Calculated properties

With SOGGA, we obtain for orthorhombic Ag3NbSe2Te2 (space group #35) a mean electronic relative permittivity of 6.629 and a long-wavelength refractive index (mean over directions) of 2.575.

With DFT-PBEsol, we obtain for tetragonal SnPb2CGe2 (space group #119) (+5.4% shear strain between [001] and [110]) (remark: without LO-TO splitting) a highest zone-center phonon frequency of 408 cm⁻¹.

With rVV10, we obtain for rhombohedral HfS2 (space group #166) (remark: doubtful) a lattice thermal conductivity along the c axis at 300 K of 2.453 W/(m K).

Calculations on palladinite (PdO) (+1% uniaxial strain along [001]) with DFT-PBEsol yield a computed band gap of 0.00 eV. In the lab, unstrained PdO (P42/mmc) shows a band gap of 1.0 eV.

Calculations on rhombohedral BiAlF6 (space group #148) (at 12 GPa) with DFT (LDA) yield a computed smallest direct gap of 5.246 eV.

Calculations on monoclinic Hf2TiSnSe8 (space group #12) with HSE06+D3(BJ) yield a density of states within about 0.4 eV of the Fermi level of 0.096 states/eV per atom.

With DFT-r2SCAN, we obtain for tetragonal CdFe2SiP (space group #107) a volume of 13.5 Å³ per atom.

Calculations on orthorhombic Ga2NSb (space group #26) (at 2 GPa) with DFT-HSE06 yield a computed band gap of 0.00 eV.

Calculations on tetragonal ordered CuGa0.5Al0.5Te2 (space group #121) with DFT-PBEsol yield a volume of 26.8 Å³ per atom.

With PBE0-1/3, we obtain for uzonite (As4S5) (at 1 GPa) a computed band gap of 3.58 eV.

With PET-MAD-S 1.6 (machine-learned potential), we obtain for orthorhombic Ti3MoRu4 (space group #47) a formation energy of -0.58 eV per atom.

Calculations on V2Ni4Al3Ga3 (space group I4/mmm) with r2SCAN+rVV10 yield a formation energy of -0.45 eV per atom.

With DFT-PBEsol, we obtain for rhombohedral BeZnSeTe (space group #160) (+3% uniaxial strain along [1-100]) a volume of 22.5 Å³ per atom.

With optB88-vdW+U, we obtain for monoclinic LiCdAlS3 (space group #8) a computed band gap of 2.22 eV.

Calculations on tetragonal Cu2YGaSe4 (space group #121) with DFT-HSE06 yield a computed smallest direct gap of 2.178 eV.

Calculations on GaSc4InN6 (space group P3m1) with AM05 yield a computed band gap of 0.38 eV.

With r2SCAN+D3(BJ), we obtain for monoclinic K6F4BrCl (space group #12) a highest zone-centre vibration of the computed cell of 252.9 cm⁻¹.

Calculations on orthorhombic SnTe (space group #62) (at 4 GPa) with DFT (LDA) yield a lowest optical phonon at the zone centre (negative if imaginary) of 26.97 cm⁻¹.

With PET-OMAD-S (machine-learned potential), we obtain for CsKAuP (space group P21/m) (at 4 GPa) a volume of 26.4 Å³ per atom.

With DFT-PBEsol, we obtain for trigonal Mg3Cd2ZnTe6 (space group #156) a formation energy of -0.59 eV per atom.

Calculations on orthorhombic Co2N (space group #58) with DFT-HSE06 yield a density of states within about 0.2 eV of the Fermi level of 0.413 states/eV per atom.

With DFT-PBEsol, we obtain for tetragonal Nb7Au (space group #123) (at 4 GPa) a computed band gap of 0.00 eV.

Calculations on monoclinic Ga3AlN3As (space group #6) with mBEEF yield a density of states within about 0.2 eV of the Fermi level of 0.041 states/eV per atom.

Calculations on WC-type ZrS with DFT-r2SCAN yield a lowest optical phonon at the zone centre (negative if imaginary) of 304.9 cm⁻¹.